DFT results

| compound | symmetry | system | theory | remark | result |
|---|---|---|---|---|---|
| orthorhombic HfSn2 | Cmcm, #63 | -2.25% equibiaxial strain in (001), other strain components zero | r²SCAN | - | frequency of the lowest Γ-point optical mode (negative values denote imaginary frequencies) 67.77 cm-1 |
| tetragonal AuCuSb2Se4 | I-4, #82 | - | SCAN+rVV10 | - | calculated direct gap Eg,dir 0.541 eV |
| rhombohedral ordered Mg0.8Zn0.2Se | R3m, #160 | +3% uniaxial deformation along [1-100], cell otherwise fixed | GGA-PBEsol | without LO-TO splitting | ω_max(Γ) 317 cm-1 |
| monoclinic Cu2InScO4 | C2/m, #12 | - | r²SCAN | without LO-TO splitting | ω_max(Γ) 687 cm-1 |